DD-PBE0 on HSE06 geometries gives Ca on Ga's site next to Ca on Ga's site in wurtzite GaN (P63mc) (charge -1, spin 1/2, about Cs symmetry, nucleus: Ga with 4 N at 1.91 to 1.94 Å, 1.91 Å from the atom with the most spin, mean of 2 alike) a ⁶⁹Ga quadrupolar coupling constant C$_Q$ of 11.9 MHz and a net spin within the atom's Voronoi cell of -0.005 electrons.